Simulation summary

## GaSbO4 (space group C2/m)
SCAN results
remark: doubtful
hole mass (harmonic mean over directions): 6.229 m_e

## W3MoS8 (space group No. 44), -3% equibiaxial strain in (010), other strain components zero
DFT (LDA) results
hole mass (harmonic mean over directions): 0.817 m_e

## C8H12S4 (space group No. 2), P = 1.5 GPa
HSE06+D3 results
remark: doubtful
hole mass (harmonic mean over directions): 1.960 m_e

## C18H8B2N4O4 (space group P-1)
rVV10 results
remark: doubtful
hole mass (harmonic mean over directions): 1.110 m_e

## Ar (space group No. 225), P = 4.5 GPa
r2SCAN+D3(BJ) results
remark: doubtful
hole mass (harmonic mean over directions): 1.535 m_e

## RbAgC2 (space group P42/mmc), on the lattice of CsAgC2
mBJ results
remark: doubtful
hole mass (harmonic mean over directions): 3.073 m_e

## C10H6F6N2O2 (space group P-1), at 4 GPa
DFT (LDA) results
hole mass (harmonic mean over directions): 2.633 m_e

## r-BN (space group R3m), +3% shear strain between [1-100] and [11-20]
GFN1-xTB (tight binding) results
remark: doubtful
hole mass (harmonic mean over directions): 1.293 m_e

## SnPtS3Se (space group Pm)
DFT (LDA) results
hole mass (harmonic mean over directions): 0.696 m_e

## BaSe2Mo2O11 (space group No. 36)
DFT (PBEsol) results
hole mass (harmonic mean over directions): 3.734 m_e

## Rb2Al2BiAsH2 (space group No. 6), under uniaxial strain of -0.8% in the [010] direction
DFT (PBEsol) results
remark: doubtful
hole mass (harmonic mean over directions): 0.239 m_e

## BaAl2Ga2O7 (space group No. 176), P = 3 GPa
DFT (PBEsol) results
hole mass (harmonic mean over directions): 2.181 m_e

## ScBr2I (space group No. 12), (001) plane strained biaxially by -1.2%
rev-vdW-DF2 results
hole mass (harmonic mean over directions): 0.682 m_e
energy relative to the unstrained cell: 1.591 meV/atom
mean in-plane stress, positive in tension: -0.586 GPa

## MgZnO2 (space group No. 12), P = 8 GPa
DFT (r2SCAN) results
hole mass (harmonic mean over directions): 1.054 m_e

## HfS3 (space group No. 11), under uniaxial strain of -1.5% in the [100] direction
rev-vdW-DF2 results
hole mass (harmonic mean over directions): 0.682 m_e
energy relative to the unstrained cell: 1.832 meV/atom
uniaxial stress, positive in tension: -1.849 GPa

## C20H17ClN2O4 (space group No. 1), P = 2 GPa
optB88-vdW results
remark: doubtful
hole mass (harmonic mean over directions): 3.029 m_e